Simulation summary

Q: What does GGA-PBEsol give for AgLuP2Zn (space group P3m1, trigonal) (ε = +2% along [0001], all other strain components zero)?
A: The ⟨dNN⟩ is 2.533 Å, the shortest Ag–neighbor distance in the first coordination shell is 2.503 Å and the longest Ag–X distance (X = first-shell neighbor) is 2.860 Å.